Simulation summary

compound & case & theory & remark & result \\
\hline
V_O–S complex near the a-Al$_{2}$O$_{3}$/a-In$_{3}$GaZn$_{2}$O$_{8}$ interface & 0.4 Å into the amorphous In3GaZn2O8 from interface 1 & TASK & one site in one model; the glass itself may hold the carrier; includes a wider rearrangement of the stack; the same calculation in HSE06 missed its lab check & transition level above valence band of amorphous In3GaZn2O8 (+2/0) 0.69 eV \\
an O vacancy near the interface of amorphous HfO2 on amorphous In3GaZn2O8 & 5.5 Å into the amorphous In3GaZn2O8 from interface 2, at a site bonded to 1 Ga + 1 In + 1 Zn & HSE & one site in one model; one charge is only metastable; the glass itself may hold the carrier; a nearby site is lower; a lower state of another sort isn't counted; not converged with the cell's size; a lower structure may be missing; this method missed its lab check & transition level above valence band of amorphous In3GaZn2O8 (+2/+1) 2.80 eV; transition level below conduction band of amorphous In3GaZn2O8 (+2/+1) -0.54 eV; transition level above valence band of amorphous HfO2 (+2/+1) 2.99 eV; transition level below conduction band of amorphous HfO2 (+2/+1) 2.57 eV; transition level above valence band of amorphous In3GaZn2O8 (+2/0) 2.52 eV; transition level below conduction band of amorphous In3GaZn2O8 (+2/0) -0.25 eV \\